formula; space group; case; functional; result; observed
Ba4CrSe5; P4/nmm; -; r2SCAN+rVV10; "density 5.05 g/cm³; energy above competing phases 24 meV/atom; cohesive energy 4.65 eV/atom; states at Fermi level 0.02 per eV per atom"; -
NiTiAs; Pnma; -; DFT-PBEsol; "density 7.52 g/cm³; states at Fermi level 0.72 per eV per atom"; -
AlLi8; I4/mmm; -; DFT-PBE; "density 0.82 g/cm³; energy above competing phases 19 meV/atom; cohesive energy 1.85 eV/atom; states at Fermi level 0.43 per eV per atom"; -
AlLa3; Cmcm; -; DFT-r2SCAN; "density 5.70 g/cm³; cohesive energy 4.03 eV/atom; states at Fermi level 1.10 per eV per atom"; AlLa3 (hexagonal, P63/mmc): density = 5.971 g/cm³ (X-ray density)
MnKAs; P4/nmm; -; DFT-r2SCAN; "density 3.78 g/cm³; energy above competing phases -154 meV/atom; cohesive energy 3.01 eV/atom"; -
lead(II) metavanadate; Cc; spin-restricted; DFT-r2SCAN; "density 5.42 g/cm³; cohesive energy 5.50 eV/atom"; PbV2O6 (Pnma): density = 5.88 g/cm³
KLi2BaTe4; I4mm; -; DFT-r2SCAN; "density 4.61 g/cm³; energy above competing phases 11 meV/atom; cohesive energy 3.13 eV/atom; states at Fermi level 0.16 per eV per atom"; -
VThO4; I4_1/amd; -; DFT-r2SCAN; "density 6.57 g/cm³; energy above competing phases 44 meV/atom; cohesive energy 7.01 eV/atom"; -